Ba1 Hg2 O4 Sr1 [C2/m] by r2SCAN+rVV10 => atomic volume 21.6 Å^3/atom
F2 Fe1 [P-3m1] by constrained RPA (on PBEsol's bands without spin) => constrained-RPA on-site interaction U for the frontier d manifold 6.7 eV, JH (cRPA, frontier d bands) 0.61 eV, U/W (cRPA, frontier d bands) 4.30, interionic electron-transfer cost normalised to the hopping-induced spread of the orbitals 11.72
F2 La2 Ni1 O3 [Cccm] by r2SCAN meta-GGA => maximum local magnetic moment 1.60 Bohr magnetons, saturation magnetization 0.00 T, magnetic energy difference ΔE = E_other − EFM (lowest-energy other order) -127 meV per magnetic atom
Ca1 Hf2 O6 Sr1 [Imm2] by r2SCAN0 => calculated minimum direct energy gap 6.93 eV, density 7.34 g/cm³, formation energy ΔEcp relative to the most competing phases 21 meV per atom
Bi1 O4 Rb3 [P-42_1c] by DFT (PBE) => net spin moment 0.00 μB per atom
Ba2 Hf1 O6 Zr1 [P4/mmm] by r2SCAN meta-GGA => density 7.22 g/cm³, formation energy ΔEcp relative to the most competing phases 0 meV per atom, cohesive energy of the solid 6.94 eV atom⁻¹
NiMnP2O7 [C2] by r2SCAN+U => net spin moment 0.00 μB per atom
Lu1 Ni1 Sn1 [Pnma] by r2SCAN meta-GGA => K0 105 GPa
TiVW2C4 [P-3m1] by r2SCAN meta-GGA => maximum local magnetic moment 0.74 Bohr magnetons, saturation magnetization 0.13 T, Fermi-level spin polarization magnitude 63 %, magnetic energy difference ΔE = E_other − EFM (lowest-energy other order) 1 meV per magnetic atom
Ca1 Cd1 Mg2 S4 [Pmn2_1] by r2SCAN meta-GGA => atomic volume 25.2 Å^3/atom
Os1 Sb1 V1 [F-43m] by r2SCAN+rVV10 => modulus of rigidity (G) 60 GPa, Young's modulus (Y) 163 GPa
H1 Pb1 Zr3 [Pm-3m] by r2SCAN meta-GGA => net spin moment 0.15 μB per atom